Crystal, Space group, Functional, Mean nearest-neighbour (NN) distance of iron for a coordination number of 9 [Å]
Ga12Ni3Fe, Amm2, PBEsol, 2.410